{"formula": "Ta5Rh intermetallic", "sg": "Cmmm, no. 65", "case": "point defect V_Ta^{×} (next to 4 Rh and 4 Ta), tantalum-rich, 36 atoms/cell", "xc": "PBEsol", "formation enthalpy [eV]": 3.08}
{"formula": "InGaSe2", "sg": "P-6m2", "case": "neutral In vacancy (next to 1 In and 3 Se), 48-atom cell, from the pure elements", "xc": "LDA", "remark": "doubtful: it includes the strain energy of another functional's geometry", "formation enthalpy [eV]": 2.56}
{"formula": "SrPd2Bi2 intermetallic", "sg": "P-1, no. 2", "case": "point defect V_Pd^{×} (9-fold site), 30-atom cell, μi = μi(pure element)", "xc": "HSE06", "remark": "doubtful: it includes the strain energy of another functional's geometry", "formation enthalpy [eV]": 1.26}
{"formula": "Ga2O3 (gallium oxide)", "sg": "R3m, no. 160", "case": "point defect V_O^{×} (site 3 of 3), gallium-rich, 35 atoms/cell", "xc": "r²SCAN", "formation enthalpy [eV]": 2.11}
{"formula": "Al6As5Sb", "sg": "C222, no. 21", "case": "point defect V_Al^{×} (next to 4 As), 24-atom cell, μi = μi(pure element)", "xc": "HSE06", "remark": "doubtful: it includes the strain energy of another functional's geometry", "formation enthalpy [eV]": 4.65}
{"formula": "SrZn2In", "sg": "R3m", "case": "neutral Zn vacancy (6-fold site), 32-atom cell, from the pure elements", "xc": "r²SCAN", "formation enthalpy [eV]": 0.90}
{"formula": "CuFeCo4Se8 (copper iron cobalt selenide)", "sg": "I-4m2, no. 119", "case": "point defect V_Se^{×} (next to 3 Co and 1 Fe), 28-atom cell, μi = μi(pure element)", "xc": "r²SCAN", "remark": "not the ground state", "formation enthalpy [eV]": 2.65}
{"formula": "In3N2P", "sg": "P3m1, no. 156", "case": "point defect V_P^{×} (site 1 of 2), 36-atom cell, μi = μi(pure element)", "xc": "MACE-MPA-0 (machine-learned potential)", "formation enthalpy [eV]": 0.03}